Task: estimate the HSE06 hybrid DFT result for rhombohedral ZnHg3S3Te (space group R3m, #160).
Answer: atomic volume 27 Å³ per atom